* In4GaSc3N8 [P3m1, trigonal]: r2SCAN meta-GGA me* 0.20 mₑ
* α-WO3 [P4/ncc, tetragonal], +1.2% biaxial strain parallel to (001): r2SCAN meta-GGA (remark: doubtful) me* 0.29 mₑ; vs experiment: unstrained WO3 (P21/c): electron mass = 0.9 m_e (298 K, approximate value)
* SnSSe [Cc]: DFT (PBE) me* 0.33 mₑ
* BaSnNCl [R3m]: PW91 me* 0.36 mₑ
* Mg4S2SeTe [P3m1, trigonal]: r2SCAN meta-GGA me* 0.26 mₑ
* W2TeO9 [Cm, monoclinic]: r2SCAN meta-GGA me* 0.56 mₑ
* Na3SbO4 [P-43n, cubic]: r2SCAN meta-GGA me* 0.43 mₑ
* Y2Sc5InN8 [P4/mmm, tetragonal]: r2SCAN meta-GGA me* 0.28 mₑ
* AlGa3O6 [R-3, rhombohedral]: LAK me* 0.30 mₑ
* Sb2SSeTe [R3m, rhombohedral]: PBE+D3(BJ) (remark: doubtful) me* 0.29 mₑ
* Sc3GaAlN5 [Cm, monoclinic], keeping the In3GaAlN5 lattice: DFT-LDA me* 0.39 mₑ
* PbSi4C7 [P-6, hexagonal], +0.75% axial strain in the [1-100] direction: PBE+D3(BJ) (remark: doubtful: the gap is so narrow that the bands may be inverted) me* 0.05 mₑ